harmonic transition-state theory on rev-vdW-DF2 gives the reaction Ir(MeCp)(chd)* → Ir(cyclo[C(CH2)CHCHCHCH])(chd)* + H* on Ir(100) (chd: 1,3-cyclohexadiene) (remark: this method missed its lab check on barriers; an adsorbate's ring lies on the surface, and has nearly left its metal) a log10 k_fwd (s⁻¹) at 200 °C of 5.8, a log10 k_fwd (s⁻¹) at 300 °C of 7.0, a log10 k_fwd (s⁻¹) at 400 °C of 7.9 and a log10 kb (s⁻¹ per site, unit coverages) at 300 °C of -6.6.
harmonic transition-state theory on r²SCAN+rVV10//rev-vdW-DF2 gives the reaction NH3* + Br* → NH2* + HBr* on Si/Ti-terminated C54-TiSi2(131) (axes a < b < c) (remark: the same calculation in rev-vdW-DF2 missed its lab check on barriers) a lg(kf/s⁻¹) at 200 °C, site-normalised, unit coverages of -11.0, a lg(kf/s⁻¹) at 300 °C, site-normalised, unit coverages of -7.0, a lg(kf/s⁻¹) at 400 °C, site-normalised, unit coverages of -4.3 and a log10 kb (s⁻¹ per site, unit coverages) at 300 °C of 8.8.
harmonic transition-state theory on r²SCAN+rVV10//rev-vdW-DF2 gives CoH(PF3)3(a) → Co(PF3)3(a) + H(a) on CoSi2(110)-Co/Si (remark: the same calculation in rev-vdW-DF2 missed its lab check on barriers) a log10 k_fwd (s⁻¹) at 200 °C of 10.8, a log10 k_fwd (s⁻¹) at 300 °C of 11.3, a log10 k_fwd (s⁻¹) at 400 °C of 11.7 and a log10 kb (s⁻¹ per site, unit coverages) at 300 °C of 8.4.
harmonic transition-state theory on optB88-vdW//rev-vdW-DF2 predicts that the surface reaction cyclo[C(CH3)(SiI2)CHCHCHCH]* → (MeCp)* + SiI2* on the Sc/Si-terminated ScSi(010) slab, axes labelled so that c < a < b (remark: the same calculation in rev-vdW-DF2 missed its lab check on barriers; a pose with a barely broken bond is lower; the path may rise further; only an estimate, as no saddle converged; a reactant or product has no intact minimum; further bonds break past the saddle) has a log10 k_fwd (s⁻¹) at 200 °C of 8.4, a log10 k_fwd (s⁻¹) at 300 °C of 8.9 and a log10 k_fwd (s⁻¹) at 400 °C of 9.3.
harmonic transition-state theory on rev-vdW-DF2 predicts that the reaction Al(iPr-amd)(C2H5)2* → Al(iPr-amd)(C2H5)* + C2H5* on Al/Cu-terminated θ-CuAl2(101) (iPr-amd: N,N'-diisopropylacetamidinate) (remark: this method missed its lab check on barriers) has a log10 k_fwd (s⁻¹) at 200 °C of 8.7, a log10 k_fwd (s⁻¹) at 300 °C of 9.4, a log10 k_fwd (s⁻¹) at 400 °C of 9.9, a log10 kb (s⁻¹ per site, unit coverages) at 300 °C of 3.1 and a base-10 logarithm of the reactive sticking coefficient at 300 °C of -2.4.
harmonic transition-state theory on rev-vdW-DF2 predicts that the reaction Rh(cod)(Cp)* → Rh(cyclo[CCHCHCHCH])(cod)* + H* on Rh(211) precovered with 7.3 CO per nm² (1.78 nm² cell, cod: 1,5-cyclooctadiene) (remark: this method missed its lab check on clean surfaces' barriers; an adsorbate's ring lies on the surface, and has nearly left its metal; may be too fast, as any rise to the separated fragments isn't counted) has a log10 k_fwd (s⁻¹) at 200 °C of 3.5, a log10 k_fwd (s⁻¹) at 300 °C of 5.1 and a log10 k_fwd (s⁻¹) at 400 °C of 6.3.
harmonic transition-state theory on rev-vdW-DF2 predicts that the reaction OH* → H* + O* on Al/Rh-terminated RhAl(110) precovered with 5.9 Al(CH3) per nm² (simulation cell of 1.01 nm² in the surface plane) (remark: this method missed its lab check on clean surfaces' barriers; the surface itself rearranges; the layer rearranges into a higher form than its reference, and a lower one may exist; only an estimate, as no saddle converged) has a log10 k_fwd (s⁻¹) at 200 °C of -3.1, a log10 k_fwd (s⁻¹) at 300 °C of -0.3 and a log10 k_fwd (s⁻¹) at 400 °C of 1.6.
harmonic transition-state theory on rev-vdW-DF2 gives the reaction Ru(cymene)(tmm)* → Ru(cyclo[C(CH(CH3)2)CHCHC(CH2)CHCH])(tmm)* + H* on Ru(0001) precovered with 7.5 O per nm² (1.59 nm² cell, cymene: p-cymene, tmm: trimethylenemethane) (remark: this method missed its lab check on clean surfaces' barriers; the barrier may be too high, as the path starts above the reactants' lowest state; may be too fast, as any rise to the separated fragments isn't counted) a log10 k_fwd (s⁻¹) at 200 °C of 5.6, a log10 k_fwd (s⁻¹) at 300 °C of 6.7 and a log10 k_fwd (s⁻¹) at 400 °C of 7.5.
harmonic transition-state theory on optB88-vdW//rev-vdW-DF2 gives the loss of one Br atom from adsorbed MoO2Br2 to the Mo(321) surface, leaving MoO2Br* and Br*, at a NH precoverage of 12.6 per nm² (simulation cell of 1.11 nm² in the surface plane) (remark: the same calculation in rev-vdW-DF2 missed its lab check on clean surfaces' barriers; it may split as it lands; a ligand has nearly left the adsorbed molecule; may be too fast, as any rise to the separated fragments isn't counted) a log10 k_fwd (s⁻¹) at 200 °C of 11.4, a log10 k_fwd (s⁻¹) at 300 °C of 11.6 and a log10 k_fwd (s⁻¹) at 400 °C of 11.7.
harmonic transition-state theory on optB88-vdW//rev-vdW-DF2 gives the reaction MoO2Br2* → MoOBr2* + O* on Si-terminated tetragonal MoSi2(112) precovered with 12.1 O per nm² (1.24 nm² cell) (remark: the same calculation in rev-vdW-DF2 missed its lab check on clean surfaces' barriers; the surface itself rearranges; the layer rearranges into a higher form than its reference, and a lower one may exist; it may split as it lands; the layer has a lower arrangement that the search missed; may include a further rebuilding of the surface; only an estimate, as no saddle converged; may be too fast, as any rise to the separated fragments isn't counted) a log10 k_fwd (s⁻¹) at 200 °C of 3.7, a log10 k_fwd (s⁻¹) at 300 °C of 5.1 and a log10 k_fwd (s⁻¹) at 400 °C of 6.1.
harmonic transition-state theory on r²SCAN+rVV10//rev-vdW-DF2 gives the reaction Ni(CH3N(CH3)CH2C(CH3)O)(dmap)* → Ni(dmap)* + CH3N(CH3)CH2C(CH3)O* on Al-terminated Ni2Al3(10-11) (dmap: 1-dimethylamino-2-propoxide) (remark: the same calculation in rev-vdW-DF2 missed its lab check on barriers; a bond is so stretched that an adsorbate may be little more than its pieces) a log10 k_fwd (s⁻¹) at 200 °C of 4.4, a log10 k_fwd (s⁻¹) at 300 °C of 6.1 and a log10 k_fwd (s⁻¹) at 400 °C of 7.3.
harmonic transition-state theory on rev-vdW-DF2 predicts that the reaction cyclo[CH(SiH2)CHCHCHCH]* → (Cp)* + SiH2* on Si-terminated Mo5Si3(110) (remark: this method missed its lab check on barriers) has a log10 k_fwd (s⁻¹) at 200 °C of 3.5, a log10 k_fwd (s⁻¹) at 300 °C of 5.3, a log10 k_fwd (s⁻¹) at 400 °C of 6.6 and a log10 kb (s⁻¹ per site, unit coverages) at 300 °C of 8.7.